DFT results

* Au4In3Sn3 (P3m1): PET-OMat-S (machine-learned potential) bulk modulus K 61 GPa
* Mo3S2Se4 (Cm), 2D form, 2 layers: HSE06+D3(BJ) (remark: doubtful) IP 5.1 eV
* NaAg2Cl3 (I4/mmm), (110)-oriented surface, 11.0 Å film: r2SCAN+rVV10 computed band gap 2.2 eV
* Cu2CdSnS3Se (Cm), Al_Sn center, 1 in 4: HSE06 computed widest gap in the density of states around E_F 1.215 eV, computed energy of the lowest unoccupied state relative to the highest occupied state 0.000 eV